crystal, symmetry, method, remark, lowest zone-center optical phonon frequency (negative if imaginary) [cm^-1]
CoPdNi₂ intermetallic, No. 187, DFT (PBEsol), -, 76.35
Sc2BiSbO8, Cmmm, DFT (PBEsol), -, 105.8
SnGe3Se3Te, Cm, DFT (PBEsol), -, 38.81
Sr₂NiCu intermetallic, No. 160, DFT (PBEsol), -, 75.06
gold mercury sulfide (AuHgS), No. 12, PET-OMAD-S+D3(BJ) (machine-learned potential), doubtful: it relaxed to a cell whose proportions differ from the given one's by over 8%, 46.98
IrCo5Ni, I4mm, MACE-MPA-0 (machine-learned potential), -, 77.43
BaIr₄In₆ intermetallic, No. 121, PET-MAD-S 1.6 (machine-learned potential), -, 36.09
ordered SrS₀.₂Se₀.₈, No. 139, DFT (PBEsol), -, 42.60
yttrium tin carbide (Y₂SnC), No. 166, DFT (PBEsol), -, 78.42
RuCo4Ni, Amm2, DFT (PBEsol), -, 130.8
Pt₃Ag₅ intermetallic, No. 123, DFT (PBEsol), -, 40.59
SrCoAsO6, P312, PET-OMat-S+D3(BJ) (machine-learned potential), -, 126.1
Al₃Ga₂PAs₄, No. 160, DFT (PBEsol), -, 47.78
FeCoPt intermetallic, No. 44, DFT (PBEsol), -, 150.9
HfIrIn intermetallic, No. 189, PET-MAD-S 1.6 (machine-learned potential), -, 86.42
Ta2W2C3Si, C2/m, PET-MAD-S 1.6 (machine-learned potential), -, 30.02
Ti₂RuNi₂Al₅ intermetallic, No. 123, DFT (PBEsol), -, 94.26
TaW₃Mo₄ intermetallic, No. 71, PET-MAD-S 1.6 (machine-learned potential), -, 81.93
FePt₄Pd₄ intermetallic, No. 139, DFT (PBEsol), -, 96.14
V2ZnN, P63/mmc, DFT (PBEsol), -, 88.21
Ti2Pt3Cu3, R32, DFT (PBEsol), -, 55.16
TiAu₉ intermetallic, No. 12, EAM (force field), -, 39.09
Ta₂W₃Mo₄ intermetallic, No. 164, EAM (force field), -, 100.7
copper germanide (Cu₅Ge), No. 12, DFT (PBEsol), -, 118.5
Ag₆Al intermetallic, No. 139, PET-MAD-S 1.6 (machine-learned potential), -, 50.87
Fe₄Co₃Pd intermetallic, No. 139, DFT (PBEsol), -, 136.9
lanthanum copper oxide (LaCuO₃), No. 40, DFT (PBEsol), -, 108.8
SrNiCuSi, R3m, DFT (PBEsol), -, 80.06
mercury thallium sulfide (HgTl₄S₂), No. 2, PET-MAD-S 1.6+D3(BJ) (machine-learned potential), -, 22.15
Sr₂Ca₃Zn₂ intermetallic, No. 12, PET-MAD-S 1.6 (machine-learned potential), -, 56.99
CoPSe, Pca21, DFT (PBEsol), -, 156.8
ordered YAs₀.₂Sb₀.₈, No. 139, DFT (PBEsol), -, 38.17